Computed values

| compound | case | theory | remark | result |
|---|---|---|---|---|
| reaction SiF* + H* → HF* + Si* on Ru/Si-terminated CsCl-type RuSi(110) | - | optB88-vdW//rev-vdW-DF2 | not checked against measurements | energy of reaction with all species adsorbed separately 1.77 eV |
| O-transfer step from adsorbed OBO to the Ir(211) surface, OBO* → BO* + O* | - | optB88-vdW//rev-vdW-DF2 | the same calculation in rev-vdW-DF2 missed its lab check; the barrier may be too low, as DFT didn't follow the whole path | activation barrier relative to the adsorbed reactant 1.17 eV |
| wurtzite GaN doped with 20.8% Sc on the cation sites | fully relaxed, single Ga38Sc10N48 SQS | r2SCAN meta-GGA | the same calculation in r2SCAN+rVV10 missed its lab check | εxx^∞ (x ⊥ c) 5.62; electronic contribution-only relative permittivity ε∞,33, 3 ∥ c 5.76 |
| metathesis reaction WOF4 + Al(CH3)3 → WO(CH3)F3 + Al(CH3)2F in the gas phase | - | PBE0-D3(BJ)//ωB97X-D3(BJ) | not checked against measurements | ΔH of reaction at 298 K -63.0 kJ mol⁻¹ |